First-principles data

compound & space group & method & directional harmonic mean hole mass ⟨1/m$_{h}$*⟩⁻¹ [m_0] \\
\hline
CdBeF4 & Cmmm & DFT-PBE & 1.447 \\